DFT results

Calculations on Al₁₂P₉Sb₂As (Cm, No. 8) with r²SCAN yield a mean distance from As to its 4 nearest neighbours of 2.419 Å and a mean distance from Sb to its 4 nearest neighbours of 2.581 Å.

With GGA-PBEsol, we obtain for Ga₂Al₂AsP₃ (Pm, No. 6) a mean distance from As to its 4 nearest neighbours of 2.434 Å and a mean distance from P to its 4 nearest neighbours of 2.369 Å.

Calculations on Ga6P3Sb2As (Pm) with r²SCAN yield a mean distance from As to its 4 nearest neighbours of 2.491 Å and a mean distance from Sb to its 4 nearest neighbours of 2.588 Å.

Calculations on Ga2PAs (Pm) with r²SCAN yield a mean distance from As to its 4 nearest neighbours of 2.439 Å.

With GGA-PBE, we obtain for Zn₃PbSn₂As₅P (I2₁2₁2₁, No. 24) a mean distance from As to its 4 nearest neighbours of 2.594 Å.

Calculations on Ga₄AlAs₂P₂Sb (Cm, No. 8) with GGA-PBEsol yield a mean distance from As to its 4 nearest neighbours of 2.456 Å and a mean distance from P to its 4 nearest neighbours of 2.382 Å.

Calculations on In4AlSb4As (P1) with GGA-PBE yield a mean distance from As to its 4 nearest neighbours of 2.657 Å.

With r²SCAN, we obtain for In₂Ga₃AlAs₆ (Cm, No. 8) a mean distance from As to its 4 nearest neighbours of 2.520 Å.